r2SCAN meta-GGA run on In3Ir2MgCa2 in Cm finished: elastic stiffness C44 = 56.1 GPa, elastic stiffness C55 = 33.4 GPa, elastic stiffness C66 = 32.3 GPa, elastic stiffness C15 = 0.9 GPa, elastic stiffness C25 = 3.0 GPa, elastic stiffness C35 = 2.9 GPa
r2SCAN meta-GGA run on AgPtBa4 in P4/mmm finished: ρλ product along the least favorable axis = 29.5 ×10⁻¹⁶ Ω m²
r²SCAN+rVV10 run on Ba6Te5Se in C2/m finished: volume per atom = 42 A^3/atom
r²SCAN+rVV10 run on OsLi2RbCl8 in P-1 finished: energy above the hull (EAH) = 82 meV/atom, atomisation energy per atom = 3.34 eV atom⁻¹, density ρ = 3.25 g/cm^3, formation energy with SOC = -1.408 eV atom⁻¹